LaCoHf2N4 [Cmcm] by r2SCAN → volume dependence of the magnetic moment, ∂ln m/∂ln V 0.50, bulk modulus 209 GPa
ZrCoCuSi2 [I-4m2] by r2SCAN → volume dependence of the magnetic moment, ∂ln m/∂ln V 1.84, bulk modulus 168 GPa